Calculated properties

compound & space group & case & method & remark & result \\
\hline
Ca2MgPd4Sb3 & P-4m2 & neutral Mg-on-Pd antisite (site 2 of 3), 30-atom cell & GAM & - & electronic DOS in a window of about ±0.4 eV centered on the Fermi energy 0.435 states/eV per atom \\
GaBPSb & Cm & neutral missing boron atom (site 3 of 3), 24-atom supercell, referenced to the pure elements & HSE06 & doubtful: it includes the strain energy of another functional's geometry & formation enthalpy 0.55 eV \\
Zr8N2O & C2/m & neutral Zr vacancy (12-fold site), 33-atom cell & r2SCAN & - & mean outward NN displacement Δr around the defect 0.044 Å; maximum host-atom displacement 0.103 Å \\
(11-20)-oriented HgSnBi$_2$ surface & R-3m & 4.4 Å thin film & optB86b-vdW & - & electron work function 4.60 eV \\
Al4GaN3As2 & P1 & - & PBEsol & doubtful & static relative permittivity 13.5 \\
Au$_{12}$InSi & R-3 & - & PET-OMAD-S (machine-learned potential) & - & cell volume per atom 17.2 A^3/atom \\
(100)-oriented Au$_6$Ag$_2$Zn$_3$ surface & C2/m & 9.2 Å thin film & SG4 & - & electron work function 4.53 eV \\
InAlS$_3$ & C2/m & - & LDA & - & E$_f$ -0.87 eV/atom \\